Sr5Ga2Al3Sn (space group P-6m2), Pb substituting for Ga, 1 in 6 by r2SCAN → cell length a 5.780 angstrom, c-axis lattice parameter 10.80 angstrom, average distance from the impurity site to the 3 nearest atoms 2.907 angstrom, volumetric strain based on volume per atom 1.286 %